Relaxed structures from a DFT study of these cases:
- the reaction Y* + pyridine(g) → Y(py)* (py = pyridine) at a top Y atom (originally bonded to 3 O and 3 F) on fluorinated bixbyite Y2O3(111), with 3.1 F per nm²
- the reaction Y(py)* + 3 F* → Y vacancy + YF3(py)(g) (py = pyridine) at a top Y atom (originally bonded to 3 O and 3 F) on fluorinated bixbyite Y2O3(111), with 3.1 F per nm²
- the reaction Y* + 3 F* → Y vacancy + YF3(g) at a top Y atom (originally bonded to 3 O and 3 F) on fluorinated bixbyite Y2O3(111), with 3.1 F per nm²
- the reaction Y* + 3 F* + pyridine(g) → Y vacancy + YF3(py)(g) (py = pyridine) at a top Y atom (originally bonded to 3 O and 3 F) on fluorinated bixbyite Y2O3(111), with 3.1 F per nm²
- a top Y atom (originally bonded to 3 O and 3 F) carrying 1 py (py = pyridine) on fluorinated bixbyite Y2O3(111), with 3.1 F per nm²

They can include metastable forms and reference structures, such as a clean host or a free molecule. Learned potentials proposed many of the starting structures, and made any amorphous part.

A slab (C5F12H5NO66Y48), relaxed in r2SCAN+rVV10 with the first 43 atoms held:
137
Lattice="14.9658 0 0 -7.4829 12.9608 0 0 0 27.5" pbc="T T F"
F 4.047 0.017 6.001
F 12.923 3.493 6
F 5.474 9.456 6.006
F 0.049 6.609 6.212
F -1.782 9.61 6.212
F 1.732 9.696 6.212
O 3.622 6.319 6.573
O -3.82 6.661 6.574
O 0.197 12.935 6.573
O 10.936 0.109 6.799
O 9.258 3.16 6.781
O 2.113 3.43 6.799
O 5.593 3.358 6.781
O 7.597 6.435 6.781
O 9.4 9.412 6.8
Y -1.973 5.538 7.064
Y 3.67 8.479 7.064
Y -1.698 11.896 7.064
Y 3.773 2.04 7.223
Y 7.346 2.067 7.154
Y 11.31 2.242 7.223
Y 9.499 5.325 7.154
Y 5.602 5.561 7.154
Y 7.366 8.671 7.223
Y 0 8.637 7.348
Y 1.765 5.469 7.401
Y -3.626 8.694 7.401
Y 1.86 11.75 7.401
Y 0.272 2.369 7.498
Y -5.563 11.536 7.499
Y 5.291 12.004 7.497
O 1.866 0.789 7.745
O 13.347 1.215 7.743
O 7.237 10.947 7.746
O 5.519 0.789 8.097
O 11.52 4.381 8.097
O -0.263 4.499 8.07
O 5.409 7.783 8.095
O 3.713 10.479 8.072
O -3.451 10.934 8.072
O -1.658 7.551 8.281
O 1.77 7.746 8.28
O -0.112 10.617 8.281
O 7.581 2.318 9.298
O 5.702 5.234 9.297
O 9.165 5.404 9.298
O 11.048 1.942 9.468
O 3.642 2.418 9.468
O 7.757 8.593 9.467
O 2.037 5.15 9.613
O -4.041 8.617 9.614
O 2.001 12.148 9.613
O 0.249 2.143 9.723
O -5.748 11.668 9.723
O 5.499 12.1 9.722
Y 2.103 0.926 10.122
Y 13.109 1.353 10.12
Y 7.237 10.673 10.119
Y 5.632 1.335 10.187
Y 10.992 4.206 10.186
Y 5.824 7.412 10.184
Y 0.001 4.325 10.292
Y 7.483 4.319 10.346
Y -3.733 10.794 10.292
Y 3.731 10.796 10.292
Y 3.974 4.423 10.447
Y 9.326 7.305 10.449
Y 9.146 1.227 10.451
Y 1.872 7.274 10.505
Y -2.119 7.698 10.505
Y 0.245 10.942 10.505
O -0.246 6.495 10.872
O 1.976 9.496 10.873
O -1.731 9.919 10.871
O 4.026 0.012 10.994
O 12.939 3.477 10.993
O 5.482 9.463 10.989
O 7.207 0.058 11.169
O 11.308 6.21 11.17
O 3.93 6.687 11.168
O 5.794 3.224 11.372
O 9.277 3.403 11.373
O 7.376 6.331 11.375
O 13.222 0.876 12.381
O 1.631 1.07 12.379
O 7.594 11.007 12.379
O 9.552 0.86 12.539
O 0.281 4.163 12.504
O 3.455 4.256 12.534
O 9.435 7.839 12.538
O -4.01 10.627 12.501
O 3.73 11.118 12.499
O 1.624 7.43 12.84
O -1.86 7.832 12.838
O 0.231 10.649 12.836
Y -0.252 6.264 13.099
Y 2.179 9.61 13.101
Y -1.929 10.04 13.1
Y -1.763 3.169 13.193
Y 5.61 9.846 13.185
Y -3.852 12.896 13.199
Y 3.647 6.395 13.399
Y -3.769 6.598 13.4
Y 0.118 12.919 13.4
Y 7.481 12.958 13.439
Y 11.303 0.15 13.536
Y 1.969 3.09 13.523
Y 9.362 3.068 13.522
Y 5.462 3.318 13.521
Y 7.626 6.58 13.525
Y 9.188 9.713 13.528
O -2.096 5.211 13.817
O 4.013 8.536 13.814
O -1.918 12.162 13.816
O 7.363 2.192 13.893
O 9.378 5.281 13.895
O 5.702 5.488 13.895
O 3.814 1.968 14.057
O 11.355 2.314 14.059
O 7.285 8.689 14.087
F -0.049 2.161 14.391
F 5.618 11.818 14.371
F -5.569 11.914 14.378
F 1.996 5.16 14.603
F -4.004 8.643 14.599
F 2.008 12.088 14.594
H 7.274 10.772 15.9
N 7.491 12.821 16.111
H 0.212 1.856 16.546
C 7.444 11.578 16.609
C 0.194 0.863 16.975
C 7.586 11.291 17.956
C 0.345 0.67 18.341
H 7.538 10.264 18.293
C 7.785 12.34 18.843
H 0.493 1.523 18.99
H 7.901 12.153 19.904
